DFT results

## ordered In<sub>0.5</sub>Ga<sub>0.5</sub>P<sub>0.25</sub>Sb<sub>0.75</sub> (R3m)
mBEEF results
remark: doubtful: it includes the strain energy of another functional's geometry
enthalpy of formation: -0.17 eV per atom

## Fe<sub>2</sub>Co<sub>7</sub>Pt<sub>3</sub> (Cm)
PBEsol results
net magnetization: 1.51 μB per atom

## ordered Sc<sub>0.4</sub>In<sub>0.4</sub>Al<sub>0.2</sub>N (R3m), R3m-ordered, unlike-pair fraction 12%
MACE-MPA-0 (machine-learned potential) results
enthalpy of formation: -0.87 eV per atom

## CoPt<sub>2</sub>Cu<sub>2</sub> (P-3m1)
PBEsol+DMFT results
largest long-lived d-shell local moment in the paramagnetic state: 1.612 μB
largest unscreened (instantaneous) d-shell local moment: 1.877 μB
quasiparticle mass enhancement: 4.396